{"compound": "AcScTeO6", "space_group": "#149", "method": "r2SCAN", "electrons per atom (filled shells, Sc 3d)": 1.1, "band centre from the valence band top (filled shells, Sc 3d) [eV]": -2.13, "electrons per atom (filled shells, Ac 6d)": 1.0, "band centre from the valence band top (filled shells, Ac 6d) [eV]": -2.34, "electrons per atom (filled shells, Ac 5f)": 0.4, "band centre from the valence band top (filled shells, Ac 5f) [eV]": -1.70}